Computed values

Crystal & Symmetry & System & Functional & Result \\
\hline
monoclinic Al₃B₅As₈ & Cm & biaxial ε_∥ = -2%, (010) plane & DFT-r2SCAN & a 12.46 Å; b lattice parameter 3.615 Å; unit cell dimension c 11.98 Å; ρ 4.522 g/cm^3; mean NN distance 2.044 Å; shortest Al–neighbor distance in the first coordination shell 2.130 Å \\
tetragonal ScTaO₄ & P4̄m2 & - & DFT-PBE & a 3.519 Å; unit cell dimension c 5.247 Å; ρ 7.407 g/cm^3; mean NN distance 2.024 Å \\
orthorhombic KLaTi₂O₆ & Amm2 & - & DFT-PBE & a 7.861 Å; b lattice parameter 5.586 Å; unit cell dimension c 5.605 Å; ρ 4.989 g/cm^3; mean NN distance 2.067 Å; shortest Ti–neighbor distance in the first coordination shell 1.895 Å \\
W2TeO9 & Cmmm & at 10 GPa & DFT-PBE & a 7.308 Å; b lattice parameter 12.52 Å; unit cell dimension c 3.774 Å; ρ 6.149 g/cm^3; mean NN distance 1.890 Å; shortest O–neighbor distance in the first coordination shell 1.887 Å \\